{"formula": "CoCp2 adsorbed on Co/Si-terminated CoSi(100) precovered with 2.6 N(CH3)2 per nm²", "case": "in-plane cell area 1.56 nm²", "xc": "RPBE//rev-vdW-DF2", "remark": "the same calculation in rev-vdW-DF2 missed its lab check on clean surfaces", "adsorption energy (negative if bound) [eV]": 0.60, "change in adsorption energy from the clean surface (positive if weaker) [eV]": 0.88}
{"formula": "protolytic elimination of HCl from TiCl2F2 + HF to form TiClF3 in the gas phase", "xc": "transition-state theory with Eckart tunneling on CCSD(T)//ωB97X-D3(BJ)", "remark": "the same calculation in ωB97M-V missed its lab check on rates; its basis overbinds saddles with such heavy atoms, so the barrier is probably too low", "log10 of the rate constant in cm³ molecule⁻¹ s⁻¹ (100 °C, high-pressure limit)": -17.6, "log10 of the rate constant in cm³ molecule⁻¹ s⁻¹ (200 °C, high-pressure limit)": -16.6, "log10 of the rate constant in cm³ molecule⁻¹ s⁻¹ (300 °C, high-pressure limit)": -16.0, "log10 of the rate constant in cm³ molecule⁻¹ s⁻¹ (400 °C, high-pressure limit)": -15.5}